Calculated properties

Crystal & Space group & Case & Method & Result \\
\hline
Ag4Au4Ca2SrBa & C2/m & - & r²SCAN+D4 & mean density of states in a window of roughly ±0.4 eV centred on EF 0.335 states/eV per atom \\
Zn2Ni3CoSc6 & I4mm & +1.6% biaxial strain in the (001) plane & optB88-vdW & mean density of states in a window of roughly ±0.4 eV centred on EF 0.730 states/eV per atom \\
Zn2PdLa2 & C2/m & - & DFT-r2SCAN & mean density of states in a window of roughly ±0.4 eV centred on EF 0.633 states/eV per atom; maximum phonon frequency at Γ (simulation cell) 245.1 1/cm \\
La6InAgZn4 & I4/mmm & - & r²SCAN-L & mean density of states in a window of roughly ±0.4 eV centred on EF 0.980 states/eV per atom \\
Al2HgZnSr & Cmcm & - & AM05 & mean density of states in a window of roughly ±0.4 eV centred on EF 0.368 states/eV per atom; ΔE_mix vs. I4/mmm SrZn2Al2 and I4/mmm SrHg2Al2 -8.865 meV atom⁻¹ \\
ordered Zr1.75Ti0.25N & Imm2 & - & DFT-PBEsol & mean density of states in a window of roughly ±0.4 eV centred on EF 0.527 states/eV per atom; Hill shear modulus 87.50 GPa; VRH-averaged elastic modulus E 227.4 GPa; maximum phonon frequency at Γ (simulation cell) 564.7 1/cm; ΔE_mix vs. P42/mnm Zr2N and P42/mnm Ti2N 25.19 meV atom⁻¹; Poisson's ratio (Hill) 0.300 \\
Nb5MoN6 & P-6m2 & - & HLE17 & mean density of states in a window of roughly ±0.4 eV centred on EF 0.319 states/eV per atom \\
PtPd2Te6 & R-3 & - & DFT (LDA) & mean density of states in a window of roughly ±0.4 eV centred on EF 0.467 states/eV per atom; ΔE_mix vs. P-3m1 PdTe2 and P-3m1 PtTe2 2.073 meV atom⁻¹ \\